* TaVW3 in Cmcm: r²SCAN elastic stiffness constant C11 389 GPa, elastic stiffness constant C12 188 GPa, elastic stiffness constant C13 229 GPa, elastic stiffness constant C22 440 GPa, elastic stiffness constant C23 187 GPa, elastic stiffness constant C33 380 GPa
* KLiS in P4/nmm: r²SCAN elastic stiffness constant C11 61.7 GPa, elastic stiffness constant C12 12.8 GPa, elastic stiffness constant C13 20.1 GPa, elastic stiffness constant C33 47.1 GPa, elastic stiffness constant C44 15.4 GPa, elastic stiffness constant C66 28.9 GPa
* monazite-type BiPO4 in P21/c: r²SCAN elastic stiffness constant C46 -13.0 GPa
* Cu5O4(AsO4)2 in P-1: r²SCAN elastic stiffness constant C44 22.4 GPa, elastic stiffness constant C55 51.3 GPa, elastic stiffness constant C66 44.4 GPa, elastic stiffness constant C14 -17.5 GPa, elastic stiffness constant C15 4.3 GPa, elastic stiffness constant C16 -11.0 GPa
* Ba2Cu3F12 in P-1: r²SCAN elastic stiffness constant C24 -1.8 GPa, elastic stiffness constant C25 1.9 GPa, elastic stiffness constant C26 -3.0 GPa, elastic stiffness constant C34 -4.4 GPa, elastic stiffness constant C35 -1.2 GPa, elastic stiffness constant C36 -3.7 GPa
* MnN2S2 in P-1: r²SCAN+rVV10 elastic stiffness constant C24 -2.1 GPa, elastic stiffness constant C25 0.1 GPa, elastic stiffness constant C26 0.2 GPa, elastic stiffness constant C34 1.1 GPa, elastic stiffness constant C35 1.8 GPa, elastic stiffness constant C36 1.1 GPa
* C8H11Cl2CuN2 in P-1: r²SCAN+rVV10 elastic stiffness constant C24 3.7 GPa, elastic stiffness constant C25 -2.0 GPa, elastic stiffness constant C26 7.0 GPa, elastic stiffness constant C34 2.9 GPa, elastic stiffness constant C35 -2.3 GPa, elastic stiffness constant C36 0.0 GPa
* Fe3Co4 in I4/mmm: r²SCAN elastic stiffness constant C11 318 GPa, elastic stiffness constant C12 146 GPa, elastic stiffness constant C13 145 GPa, elastic stiffness constant C33 319 GPa, elastic stiffness constant C44 154 GPa, elastic stiffness constant C66 155 GPa
* NaZr2(PO4)3 in R-3c: r²SCAN elastic stiffness constant C11 189 GPa, elastic stiffness constant C12 85.9 GPa, elastic stiffness constant C13 57.8 GPa, elastic stiffness constant C33 111 GPa, elastic stiffness constant C44 54.6 GPa, elastic stiffness constant C14 -9.1 GPa
* LaPtGa4 in Cmcm: r²SCAN elastic stiffness constant C44 39.1 GPa, elastic stiffness constant C55 62.1 GPa, elastic stiffness constant C66 41.5 GPa
* BaAu3Si in P4/nmm: r²SCAN elastic stiffness constant C11 92.0 GPa, elastic stiffness constant C12 65.0 GPa, elastic stiffness constant C13 71.8 GPa, elastic stiffness constant C33 116 GPa, elastic stiffness constant C44 32.4 GPa, elastic stiffness constant C66 39.6 GPa
* barium fluoride in P-62m: r²SCAN elastic stiffness constant C11 108 GPa, elastic stiffness constant C12 54.9 GPa, elastic stiffness constant C13 46.5 GPa, elastic stiffness constant C33 106 GPa, elastic stiffness constant C44 26.9 GPa
* Dy3Pd2Ga9 in Immm: r²SCAN elastic stiffness constant C44 75.0 GPa, elastic stiffness constant C55 66.6 GPa, elastic stiffness constant C66 63.2 GPa
* C16H11N3 in P-1: r²SCAN+rVV10 elastic stiffness constant C44 4.3 GPa, elastic stiffness constant C55 9.4 GPa, elastic stiffness constant C66 5.4 GPa, elastic stiffness constant C14 -1.3 GPa, elastic stiffness constant C15 -1.7 GPa, elastic stiffness constant C16 3.2 GPa
* La3Y4S8 in C2/m: r²SCAN elastic stiffness constant C11 186 GPa, elastic stiffness constant C12 23.1 GPa, elastic stiffness constant C13 24.6 GPa, elastic stiffness constant C22 183 GPa, elastic stiffness constant C23 26.4 GPa, elastic stiffness constant C33 182 GPa
* TaNi4Pt in F-43m: r²SCAN elastic stiffness constant C11 416 GPa, elastic stiffness constant C12 182 GPa, elastic stiffness constant C44 131 GPa
* Sr3V2O6 in P-1: r²SCAN+U elastic stiffness constant C45 21.3 GPa, elastic stiffness constant C46 19.5 GPa, elastic stiffness constant C56 18.9 GPa
* Ba2ZnSbP in P21/m: r²SCAN+rVV10 elastic stiffness constant C11 45.6 GPa, elastic stiffness constant C12 18.3 GPa, elastic stiffness constant C13 23.3 GPa, elastic stiffness constant C22 83.0 GPa, elastic stiffness constant C23 23.5 GPa, elastic stiffness constant C33 55.5 GPa
* AgMgF4 in P21/c: r²SCAN elastic stiffness constant C46 -24.5 GPa
* Ca2AgZn in Amm2: r²SCAN elastic stiffness constant C44 15.5 GPa, elastic stiffness constant C55 18.2 GPa, elastic stiffness constant C66 23.4 GPa
* CuPtSbS2 in Cmc21: r²SCAN elastic stiffness constant C44 34.4 GPa, elastic stiffness constant C55 41.8 GPa, elastic stiffness constant C66 47.3 GPa
* Sc2Ta2C3 in C2/m: r²SCAN elastic stiffness constant C44 150 GPa, elastic stiffness constant C55 137 GPa, elastic stiffness constant C66 128 GPa, elastic stiffness constant C15 64.8 GPa, elastic stiffness constant C25 1.3 GPa, elastic stiffness constant C35 52.1 GPa
* ScBr2Cl in C2/m: r²SCAN+rVV10 elastic stiffness constant C11 38.8 GPa, elastic stiffness constant C12 13.1 GPa, elastic stiffness constant C13 3.6 GPa, elastic stiffness constant C22 48.5 GPa, elastic stiffness constant C23 3.3 GPa, elastic stiffness constant C33 21.7 GPa
* Nd2AuP3 in Pnma: r²SCAN elastic stiffness constant C11 139 GPa, elastic stiffness constant C12 55.5 GPa, elastic stiffness constant C13 69.5 GPa, elastic stiffness constant C22 153 GPa, elastic stiffness constant C23 40.7 GPa, elastic stiffness constant C33 103 GPa